{"compound": "Sb2Te2Se on HfS2", "method": "HSE06 with r²SCAN's spin-orbit shift", "calculated Eg(HfS2) [eV]": 2.007, "calculated Eg(Sb2Te2Se) [eV]": 0.762}
{"compound": "PtSeS on PdSe2", "method": "HSE06 with r²SCAN's spin-orbit shift", "calculated Eg(PdSe2) [eV]": 2.252, "calculated Eg(PtSeS) [eV]": 2.111}
{"compound": "PtTeS/HfS2 vdW heterojunction", "method": "HSE06 with r²SCAN's spin-orbit shift", "calculated Eg(HfS2) [eV]": 2.007, "calculated Eg(PtTeS) [eV]": 1.230}
{"compound": "WSSe on HfS2", "method": "HSE06 with r²SCAN's spin-orbit shift", "calculated Eg(HfS2) [eV]": 2.007, "calculated Eg(WSSe) [eV]": 1.904}
{"compound": "GeI2/SnS vdW heterojunction", "method": "HSE06 with r²SCAN's spin-orbit shift", "calculated Eg(SnS) [eV]": 2.126, "calculated Eg(GeI2) [eV]": 2.665}
{"compound": "ZrSe3 on In2Se3-tet", "method": "HSE06 with r²SCAN's spin-orbit shift", "calculated Eg(In2Se3-tet) [eV]": 1.504, "calculated Eg(ZrSe3) [eV]": 1.222}
{"compound": "WSeS on phosphorene", "method": "HSE06 with r²SCAN's spin-orbit shift", "calculated Eg(phosphorene) [eV]": 1.554, "calculated Eg(WSeS) [eV]": 1.904}
{"compound": "PdS2/MoSeS vdW heterojunction", "method": "HSE06 with r²SCAN's spin-orbit shift", "calculated Eg(MoSeS) [eV]": 1.938, "calculated Eg(PdS2) [eV]": 2.214}